Compound & Symmetry & Theory & Energy width ΔE of the hyperbolic window [eV] & Average interband ε₂ between 800 and 2500 nm \\
\hline
La3Ag2Ga3 & Cmcm & r²SCAN & 0.00 & 35 \\